compound, system, method, remark, min E_seg vs. substitutional solute in bulk Ir (E_seg < 0: segregation favored) [eV]
W segregated to the coincidence interface between Ir(111) and TiN(001), "interfacial solute density of one atom per 1.02 nm², 16:11 surface cells in coincidence at 4.3°, TiN side strained by 3.6% and 0.3%", PBEsol, "not checked against measurements; an idealized interface, with no sites tried inside the TiN", -0.16
Mg at the Σ5 (310)[001] symmetric tilt grain boundary in fcc Ir, one solute atom per 0.94 nm², r²SCAN, this method missed its lab check, -0.62